Simulation summary

Calculations on the reaction Ru(CH2CHCH2)2(cod)* → Ru(CH2CHCH2)(CH2CHCH)(cod)* + H* on Ru(0001) precovered with 7.5 CO per nm² (1.59 nm² cell, cod: 1,5-cyclooctadiene) with harmonic transition-state theory on RPBE//rev-vdW-DF2 (remark: may be too fast, as any rise to the separated fragments isn't counted; the reactant is unbound in this method, so this means little) yield a log10 of the forward rate constant in s⁻¹ (200 °C) of 7.3, a log10 of the forward rate constant in s⁻¹ (300 °C) of 8.3 and a log10 of the forward rate constant in s⁻¹ (400 °C) of 9.0.